First-principles data

| crystal | symmetry | system | functional | remark | energy of substitution [eV] |
|---|---|---|---|---|---|
| Ge5Si3C6 | Cm | P substituting for Ge (site 5 of 5), 1 in 20 | r2SCAN+SOC | doubtful: it includes the strain energy of another functional's geometry | 0.47 |
| TiNbAl2 | I-4m2 | Ge substituting for Al (site 1 of 2), 1 in 18 | HSE06 hybrid DFT | doubtful: it includes the strain energy of another functional's geometry | -0.18 |
| Ca4 Ni1 | R-3m | Cu(Ni), 1-in-7 replacement | SevenNet-0 (machine-learned potential) | - | 0.20 |
| In1 Pb3 Zr5 | P63/mcm | Na(Zr) (7-fold site), 1-in-20 replacement | DFT (PBEsol) | - | 1.43 |